First-principles data

We ran rev-vdW-DF2 on r2SCAN+rVV10 geometries on the reaction In-O + H2O → In-OH + H-O of one molecule with one In-O bond in amorphous-phase InGaZnO₄ (for one 2.12 Å bond chosen for a low-energy transition state, attacked In bonded to 6 O, leaving O bonded to 1 Zn and 2 In at 116° and 138° to that bond) (remark: not checked against measurements; a learned potential made the glass; other bonds change too; the search is unsure in glasses with a metal) and found that its pre-reaction complex (PRC) formation energy from the free gas molecule and the empty glass host is 0.00 eV.
We ran r2SCAN-D4//ωB97X-D3(BJ) on the gas-phase dissociation AlCl → Al + Cl (remark: not checked against measurements) and found that its bond dissociation energy at 0 K is 5.15 eV.
We ran ωB97M-V//ωB97X-D3(BJ) on the gas-phase ion-pair formation e⁻ + AlH2(iPr) → AlH(iPr)⁺ + H⁻ + e⁻ (remark: not checked against measurements) and found that its Eth (thermochemical, 0 K) is 9.17 eV.
We ran r2SCAN+rVV10 on the reaction [C4H11O3Si]* + Mo(CO)6 → [C4H11O3Si]Mo(CO)5* + CO at a full inhibitor layer of butyltrihydroxysilane (bound by Si(nBu)(OH)3 + NH2* → SiC4H11O3* + NH3; 3.4 per nm²), less one molecule per cell, on amorphous Si3N4 with 4.3 NH2 and 4.3 NH per nm² (1.16 nm² cell) (remark: an unconfirmed saddle; one patch of a glass that a learned potential made; the reference layer relaxed to a lower form; the slab has a lower form) and found that its atoms-in-molecules (AIM) charge of the reacting O atom at the transition state is -1.47 e, its atoms-in-molecules (AIM) charge of the reacting Mo atom at the transition state is 1.48 e and its atoms-in-molecules (AIM) charge of the reacting C atom at the transition state is 1.11 e.